Computed values

Formula  Case  Functional  Remark  Result
amorphous phase of In-Ga-Zn-O with 5:1:3 cation stoichiometry  O atom (neighbours Ga at 1.89 Å (which has 5 O), In at 2.11 Å (4 O), In at 2.42 Å (6 O), In at 2.61 Å (6 O); 2.82 Å from the defect) at an O vacancy holding one H (charge -1; as H on metal; the missing O was bonded to 2 In, 1 Ga and 1 Zn; nearest metals In at 1.8 Å, In at 1.9 Å, In at 2.7 Å, In at 3.3 Å and Ga at 3.6 Å)  r²SCAN ΔSCF  not checked against measurements; a learned potential made the glass; it may ionize in a larger cell; metals trap two of the electrons, and in HSE06 such forms are almost never as stable as charge +1; without the cell's charged background, about 0.2 eV higher per unit of positive charge  O 1s chemical shift in binding energy, referenced to the average of all O sites in the defect-free film -1.11 eV
amorphous In-Zn oxide (In:Zn = 1:1)  O atom (neighbours Zn at 1.98 Å (which has 4 O), Zn at 2.00 Å (4 O), Zn at 2.06 Å (4 O), In at 2.17 Å (5 O); 2.73 Å from the defect) at an O vacancy (charge 0; the missing O was bonded to 3 In; nearest metals In at 1.8 Å, In at 1.9 Å, In at 2.7 Å, Zn at 3.0 Å and Zn at 3.3 Å)  HSE06 ΔSCF on r²SCAN geometries  not checked against measurements; a learned potential made the glass  O 1s chemical shift in binding energy, referenced to the average of all O sites in the defect-free film 0.24 eV
amorphous phase of In-Ga-Zn-O with 10:1:1 cation stoichiometry  O atom (neighbours In at 2.04 Å (which has 5 O), In at 2.08 Å (5 O), In at 2.22 Å (5 O); 2.71 Å from the defect) at interstitial H (charge -1; as H on metal; nearest metals In at 1.8 Å, In at 1.8 Å, In at 3.2 Å, In at 3.3 Å and In at 3.5 Å)  HSE06 ΔSCF on r²SCAN geometries  not checked against measurements; a learned potential made the glass; usually not the lowest form at this charge; includes a lasting rearrangement of the glass; without the cell's charged background, about 0.2 eV higher per unit of positive charge  O 1s chemical shift in binding energy, referenced to the average of all O sites in the defect-free film -0.18 eV
hydroxylated (001) face of anatase-phase TiO2 bearing 4.7 terminal OH groups per square nanometer  O atom (in C9H21O6Ti; bonded to H and O; donating an H bond to O) of the adsorbed product of the step O-Ti(OiPr)3* + O3 → O-Ti(OiPr)2(OCMe2-OOOH)* (earlier: Ti(OiPr)4 binds at O-H and loses OiPr as iPrOH), adsorbed at a surface density of 0.78 × 10¹⁴ per cm²  r²SCAN ΔSCF on r²SCAN+rVV10 geometries  not checked against measurements; the real surface's full reconstruction is left out; the product may have lower forms; less sure, as electrons probably drifted into a level that the hole pulls down  O 1s BE shift (reference: O attached to O in O3 vapor) -2.64 eV; final-state relaxation contribution to the O 1s chemical shift referenced to O bonded to O in the free O3 molecule -1.64 eV